Computed values

Compound; Symmetry; Case; Method; Calculated VBM–CBM gap [eV]; measured
YF3 (yttrium fluoride); #165; -; AM05; 7.5; -
Y3NiIn5; #189; (10-10) face, thickness t = 6.4 Å; DFT (PBEsol); 0.0; -
ordered Zn0.75Cd0.25Se2; #148; -; DFT-LDA; 0.6; -
RbCrVCl6; -; (11-20) slab, with a thickness of about 9 Å; HSE06 hybrid DFT; 0.5; -
ScO (scandium monoxide); #166; (11-20) face, thickness t = 13.1 Å; DFT (PBEsol); 0.0; -
Ca4ZnO5; I4; -; HISS; 5.8; -
Ca2PBr; #166; -; HSE06 hybrid DFT; 2.3; -
simple cubic polonium; -; (001) face, thickness t = 9.9 Å; HSE06 hybrid DFT; 0.0; bulk Po (Pm-3m): band gap = 0 eV (metallic, no gap)
TiNiAg; #107; (110) face, thickness t = 13.4 Å; HSE06 hybrid DFT; 0.0; -
Ta6Ru5Rh; #12; (110) face, thickness t = 8.1 Å; MS1; 0.0; -
PtPdNi2; #166; (11-20) face, thickness t = 5.3 Å; PBEsol+DMFT; 0.0; -
MoCoGa; I4mm; (110) surface, 13.7 Å film; vdW-DF2; 0.0; -